Calculated properties

Q: What does r2SCAN+rVV10 give for a FeNb₂O₆(010) slab (space group #12) (7.5 Å thin film)?
A: The γ_surf is 1.06 J/m^2.